## C at the Σ3(112)[1-10] symmetric tilt GB in fcc Ir, interstitially segregated, 5.52 solute atoms per square nanometre
PBEsol + Landauer transport results
remark: the same calculation in r2SCAN missed its lab check on pure metals' clean boundaries; the solute changed the boundary's structure; may not be converged
change in specific resistance relative to the clean grain boundary: 0.031 fΩ m²
area-normalized resistance: 0.594 fΩ m²
mean electron reflection probability: 54.5 %
ballistic Landauer conductance per unit area: 0.9172 ×10¹⁵ S/m²